CH2C(CH2)NCHC on Si-terminated NiSi2(111) was studied in rev-vdW-DF2, where its shortest adsorbate-to-substrate C–Si bond distance equals 1.80 Å, its shortest adsorbate-to-substrate C–Ni bond distance equals 1.99 Å, its shortest adsorbate-to-substrate N–Si bond distance equals 1.96 Å, its length of the longest C-C bond within the adsorbed species equals 1.47 Å and its d_max(C-N) within the adsorbate equals 1.45 Å.